tetragonal Ir₂PdAl₃ (space group P4/mmm) was studied in r²SCAN, where its principal EFG component V_zz at the Pd site equals 1.93 ×10²¹ V/m², its (V_xx − V_yy)/V_zz at the Pd site equals 0.00, its magnitude of the Pd quadrupole coupling constant equals 30.8 MHz and its highest Pd NQR frequency equals 9.24 MHz.

Within r²SCAN, orthorhombic Y₆MgFe₂ (space group Immm) is found to have an average Bader volume per Y atom of 23.9 Å^3, an average Bader volume per Mg atom of 37.2 Å^3 and an average Bader volume per Fe atom of 30.7 Å^3.

Within r²SCAN, orthorhombic ordered KLi₂As₀.₅P₀.₅ (space group Pmm2) is found to have an electron band mass of 0.32 m_e.

rhombohedral YRh₄O₈ (space group R3̄m) was studied in r²SCAN, where its absorption cross section per unit volume of a small sphere in water from 400 to 700 nm equals 4.6 μm²/μm³ and its absorption cross section per unit volume of a small sphere in water from 700 to 1350 nm equals 1.9 μm²/μm³.